First-principles data

Crystal	Symmetry	System	Method	Remark	Result
ordered Hf0.5Zr0.5O2	Pc, no. 7	Y-Y pair (YHf–YZr), polar orthorhombic phase, Hf and Zr in alternate (001) planes, charge -1, spin 1/2, about C1 symmetry, nucleus: Hf with 7 O at 2.05 to 2.21 Å, 2.16 Å from the atom with the most spin	hybrid DFT (HSE06)	this charge is never the stable one	net unpaired spin inside the atomic Voronoi polyhedron -0.018 electrons; integrated s spin density inside the atomic PAW sphere -0.001 electrons; local p-channel spin population (PAW-sphere projection) -0.001 electrons; d-orbital spin population in the atom's PAW sphere -0.018 electrons
α-Al2O3	R-3c	C on Al's site next to a vacancy of O, net spin 1 μB at charge +2 and 0 μB at charge +1	DD-r2SCAN	one charge is never the lowest (negative U); a lower electronic state was found; such values missed their lab check	Franck–Condon energy EFC in final charge state +2, from the ground-state geometry of initial charge state +1 2.65 eV; Franck–Condon energy EFC in final charge state +1, from the ground-state geometry of initial charge state +2 3.53 eV
clean (101)-oriented anatase-type TiO2 surface	-	surface O atom (bonded to O and 2 Ti; 1.8 Å below the adsorbate-free surface's top heavy atom; one of 2 alike) beside reacted XeF2 (split into Xe (with no bond to the surface) and 2 × F (on Ti)), adsorbed at a surface density of 0.86 × 10¹⁴ per cm²	PBEsol ΔSCF on r2SCAN+rVV10 geometries	its lab check passed, but had no case like this; other products may be lower; less sure, as electrons probably drifted into a level that the hole pulls down	O 1s BE (vs. E_vac of the adsorbate-free surface, one-point calibration to experiment) 538.01 eV; O 1s chemical shift referenced to the substrate's own O 1s line 2.34 eV
one additional Ir atom in an amorphous SiOₓ network with x = 1.5	-	total charge -1, EF halfway between the band edges, sample mean over cells with the metal at each cell's lowest-energy site	PBEsol on r2SCAN geometries	not checked against measurements; the glass is a bond-switching model	formation energy in the Ir-rich limit (bulk Ir reference) 1.08 eV; E_sol (ref. free Ir atom) -7.30 eV